HSE gives orthorhombic AlAs4Ga2In [Amm2] a theoretical smallest valence-to-conduction band gap at the same k-point of 1.144 eV.